First-principles data

According to DFT-r2SCAN, La3SbO7 [Cmcm] has a mean La Bader volume of 18.4 Å3, a mean Sb Bader volume of 9.1 Å3 and a mean O Bader volume of 14.4 Å3. At the DFT-r2SCAN level, Ga7Cu2Y3 [Cmmm, No. 65] shows a real permittivity ε′ at 633 nm of -4.3 and an imaginary permittivity ε″ at 633 nm of 19. According to r²SCAN+rVV10, HgH [Fddd] has a mean atomic volume of 20.2 Å^3/atom. According to DFT-r2SCAN, Ag2Mg3Sr3 [Pnma, No. 62] has an Ag-site Vzz of -4.20 ×10²¹ V/m² and an electric field gradient asymmetry η at the silver nucleus of 0.92. According to DFT-r2SCAN, GaMn2 [I4/mmm, No. 139] has a DOS(EF) of 0.82 per eV per atom. At the r²SCAN+rVV10 level, Bi2LuLiCs2 [Ibam, No. 72] shows a Bi-site Vzz of 22.6 ×10²¹ V/m², an electric field gradient asymmetry η at the bismuth nucleus of 0.20, a Bi quadrupolar coupling constant CQ (absolute value) of 231 MHz and a highest Bi NQR frequency of 38.3 MHz. According to r²SCAN+rVV10, TcAg6Cl12 [R-3, No. 148] has a formation energy from the elements of -0.75 eV atom⁻¹. According to r²SCAN+U+rVV10, WFeCl5 [C2/c, No. 15] has a Curie–Weiss temperature of -106 K.